Computed values

r²SCAN gives a vacancy on an O site near the interface of SiO2 with polar-face 4H-SiC (structure model 3) (5.3 Å into the a-SiO2 from interface 1, (0001) Si face of 4H-SiC in contact with SiO2, bonded to 2 Si) (remark: one site in one model; a metastable level in HSE06; not converged with the cell's size; the same calculation in HSE06 missed its lab check) a thermodynamic charge-state transition energy (+2/+1) measured from the valence band top of 4H-SiC of 1.64 eV.